Computed values

ScIn3O6 [R3], +1.5% biaxial strain in the (0001) plane by PBEsol → ε⊥ (normal to the (0001) plane) -1.557 %
Pt2Se3Te [P-3m1], +1% biaxial strain parallel to (0001) by r2SCAN+D3(BJ) → ε⊥ (normal to the (0001) plane) -1.905 %
Pt2NiCu3 [P-3m1], -1% biaxial strain parallel to (0001) by PBE → ε⊥ (normal to the (0001) plane) 0.848 %
ferroelectric LiTaO3, +0.75% biaxial strain parallel to (0001) by PBEsol → ε⊥ (normal to the (0001) plane) -0.454 %
NiZnInSb [P3m1], +0.5% biaxial strain parallel to (0001) by PBE → ε⊥ (normal to the (0001) plane) -0.296 %
WTi2ReS8 [P-6m2], -0.8% biaxial strain parallel to (0001) by PBE+D3(BJ) → ε⊥ (normal to the (0001) plane) 0.224 %
CaCu5-type LaNi5 [P6/mmm], +1.6% biaxial strain in the (0001) plane by PBEsol → ε⊥ (normal to the (0001) plane) -1.194 %
Co10NiCu [P3m1], -0.8% biaxial strain parallel to (0001) by PBE → ε⊥ (normal to the (0001) plane) 0.438 %
delta-WN, -2.25% biaxial strain parallel to (0001) by PBEsol → ε⊥ (normal to the (0001) plane) 1.787 %
LiBaAs [P-6m2], -2.4% biaxial strain in the (0001) plane by PBE → ε⊥ (normal to the (0001) plane) 0.781 %
La2Ni4Zn3Ge3 [P6/mmm], -2.4% biaxial strain in the (0001) plane by PBEsol → ε⊥ (normal to the (0001) plane) 1.950 %
LaRu3As2 [P6/mmm], +0.8% biaxial strain in the (0001) plane by PBEsol → ε⊥ (normal to the (0001) plane) -0.688 %